First-principles data

Compound	Space group	Theory	Width of the hyperbolic region [eV]	⟨ε2^inter⟩ (800–2500 nm)
NiIr3Ga4	I4/mmm	r2SCAN	0.00	23